First-principles data

Formula & System & Method & Remark & Result \\
\hline
amorphous SiOCN with 11% H (modelled as Si40O40N18C10H14) & reaction Si-N + H2S → Si-SH + H-N of one molecule with one Si-N bond, at one 1.74 Å bond picked as typical, with the attacked Si bonded to 2 O and 2 N, and the leaving N to 3 Si at angles of 107° and 124° to the bond, at the transition state & r2SCAN+rVV10 & the glass is a bond-switching model & Si–N distance (attacked atom to leaving atom) 1.95 Å; Si(attacked)–S(molecule) distance 2.69 Å; S–H distance (S from the molecule, H the transferred atom) 1.83 Å; separation between the departing nitrogen and the hydrogen being transferred 1.08 Å \\
amorphous hydrogenated silicon carbonitride (a-SiCN:H) containing 21 at.% hydrogen (Si$_{46}$N$_{32}$C$_{26}$H$_{28}$ model) & reaction Si-N + HCl → Si-Cl + H-N of one molecule with one Si-N bond, at one 1.73 Å bond picked as typical, with the attacked Si bonded to 2 N and 2 C, and the leaving N to 3 Si at angles of 121° and 122° to the bond, with the molecule beside it, before it reacts & r2SCAN+rVV10 & the glass is a bond-switching model & Si–N distance (attacked atom to leaving atom) 1.73 Å; Si(attacked)–Cl(molecule) distance 4.38 Å; Cl–H distance (Cl from the molecule, H the transferred atom) 1.28 Å; separation between the departing nitrogen and the hydrogen being transferred 3.57 Å \\